Calculated properties

Compound  System  Theory  Remark  Bader charge of Ir (ground state) [e]  Bader charge of Ir (with the core hole, counting its charge) [e]  Range of the initial-state Ir 4f7/2 shifts over the like atoms (highest less lowest) [eV]
bare Ir(111)  surface Ir atom (bonded to 9 Ir, and to Cl of the adsorbate; level with the adsorbate-free surface's top heavy atom; one of 3 alike) beside the adsorbed product of the step TiCl4 → TiCl3* + Cl*, coverage 0.98 per nm²  r²SCAN on r²SCAN+rVV10 geometries  the product may have lower forms  0.05  -0.11  0.10